Computed values

At the HSE06 level, AgGaSe2 (space group P-4m2) shows a formation enthalpy of -0.6 eV per atom. Experimentally, AgGaSe2 (I-42d) has a formation enthalpy of -239.4 kJ/mol (298 K, EMF).
According to r2SCAN, Hf4NbMoC6 (space group C2/m) has a formation enthalpy of -0.9 eV per atom.
At the r2SCAN level, CaAlSi (space group Imma) shows a formation enthalpy of -0.4 eV per atom.
According to LDA, Hg3ZnSeTe3 (space group Pmm2) (remark: doubtful: it includes the strain energy of another functional's geometry) has a formation enthalpy of -0.2 eV per atom.
At the r2SCAN level, Fe2AsPTe2 (space group P-1) shows a formation enthalpy of -0.2 eV per atom.
According to PBEsol, MgAlB4 (space group P6/mmm) has a formation enthalpy of -0.2 eV per atom.
According to PBEsol, Nb2B (space group R-3m) has a formation enthalpy of -0.3 eV per atom.
According to optB88-vdW, Li2AgBiS4 (space group I-42m) has a formation enthalpy of -0.7 eV per atom.
According to AM05, La2AgSn3 (space group Cm) (remark: doubtful: it includes the strain energy of another functional's geometry) has a formation enthalpy of -0.6 eV per atom.
At the PBEsol level, Fe5Al3 (space group Im-3m) shows a formation enthalpy of -0.3 eV per atom.
At the rev-vdW-DF2 level, Al5N2As3 (space group R3m) shows a formation enthalpy of -0.5 eV per atom.
According to optPBE-vdW, WRh2Al3 (space group P4/mmm) has a formation enthalpy of -0.6 eV per atom.
At the r2SCAN level, Ag4SSe (space group P4mm) shows a formation enthalpy of -0.1 eV per atom.
At the r2SCAN level, SnSi4C2Ge3 (space group Imm2) shows a formation enthalpy of 0.3 eV per atom.
According to HSE06, HfGaAl2 (space group I4/mmm) has a formation enthalpy of -0.5 eV per atom.
At the LDA level, Cu3Ni (space group Pmm2) (remark: doubtful: it includes the strain energy of another functional's geometry) shows a formation enthalpy of 0.0 eV per atom.
According to optB86b-vdW, InGa3P3As (space group R3m) (remark: doubtful: it includes the strain energy of another functional's geometry) has a formation enthalpy of -0.3 eV per atom.
At the PBEsol level, YHfTaO6 (space group P42nm) shows a formation enthalpy of -3.3 eV per atom.
At the RPA@r²SCAN level, SnZrSi2O7 (space group C2) shows a formation enthalpy of -2.8 eV per atom.
According to PET-OMat-S (machine-learned potential), NiPdCu8In2 (space group Immm) has a formation enthalpy of 0.0 eV per atom.
According to LDA, Mg2La2Ag3AuIn2 (space group C2) (remark: doubtful: it includes the strain energy of another functional's geometry) has a formation enthalpy of -0.4 eV per atom.
At the MACE-MPA-0 (machine-learned potential) level, La3LuAg4O4 (space group I4mm) shows a formation enthalpy of -2.1 eV per atom.
According to HSE06, NbNiAg (space group P63/mmc) has a formation enthalpy of 0.2 eV per atom.
According to MS2, Ba2Ni3 (space group P-3m1) (remark: doubtful: it includes the strain energy of another functional's geometry) has a formation enthalpy of 0.1 eV per atom.